We ran r2SCAN+rVV10//rev-vdW-DF2 on *(CH₃)₃CNH₂ → *CH₃C(CH₂)(CH₃)NH₂ + *H on CH₂CHCH₂*-precovered Ru(0001), 2.9 CH₂CHCH₂* nm⁻² (slab area 1.02 × 10⁻¹⁴ cm² per cell) (remark: the same calculation in rev-vdW-DF2 missed its lab check on clean surfaces' barriers) and found that its activation energy from the adsorbed reactant is 0.68 eV and its transition-state destabilization relative to the clean surface, both energies referenced to the gas (positive = less stable) is 0.57 eV.